## Wulff-shaped particle of brookite (Pbca) TiO2, with water at a chemical potential of -1.0 eV from a free molecule's energy at 0 K, from bulk and surface energies alone
PBEsol on r²SCAN+rVV10 geometries results
remark: the same calculation in r2SCAN+rVV10 missed its lab check; probably wrong, as the bulk phases come out in the wrong order
equivalent sphere diameter above which it is more stable than the rutile (P42/mnm) phase (at that phase's density): 5.7 nm